DFT results

According to r²SCAN, MgZnO₂ in space group Pmc2₁ with 3.12% Ce substitution on the Zn sublattice, 6.6×10²⁰ cm⁻³ (non-SOC calculation, ordered alloy host at its undoped r2SCAN lattice constants, periodic neutral impurity array) (remark: not checked against measurements; its carriers are neither clearly free nor bound) has a mean energy of the lowest minority-spin Ce f level in the conduction band (above the valence band edge) of 5.08 eV, a bottom of the lowest minority-spin Ce f level in the conduction band (above the valence band edge) of 4.55 eV, a top of the lowest minority-spin Ce f level in the conduction band (above the valence band edge) of 5.34 eV, a filling of the lowest minority-spin Ce f level in the conduction band of 0.0 % and a share on Ce of the lowest minority-spin Ce f level in the conduction band of 80 %.